Simulation summary

formula, space group, case, theory, bulk modulus B0 [GPa]
cubic molybdenum(VI) oxide, No. 204, non-spin-polarized, r2SCAN+U, 52
rhombohedral VCsF3, No. 166, -, r2SCAN+U, 55
monoclinic Mo3KO8, No. 15, -, r2SCAN+U, 34
orthorhombic Au2Sr2SbAs, No. 59, -, r2SCAN+rVV10, 61
rhombohedral AlCo3Zr2, No. 166, -, DFT-r2SCAN, 129
MnIr8, I4/mmm, -, DFT-r2SCAN, 331
Mn4CoGe, P42/mmc, -, DFT-r2SCAN, 101
orthorhombic FeCrB2, No. 26, -, DFT-PBEsol, 302
Cr3CN2, Immm, -, DFT-r2SCAN, 264
hexagonal V2MgB6, No. 194, -, DFT-PBEsol, 247
hexagonal MgBaAsF, No. 186, -, r2SCAN+rVV10, 52
rhombohedral ReCr2C, No. 166, non-spin-polarized, DFT-r2SCAN, 323